Computed values

compound, case, theory, remark, ΔrE for separately adsorbed species [eV]
the reaction H2* + O* → OH* + H* on Ru(0001) precovered with 7.9 O per nm², 1.02 nm² cell, RPBE//rev-vdW-DF2, not checked against measurements, -0.17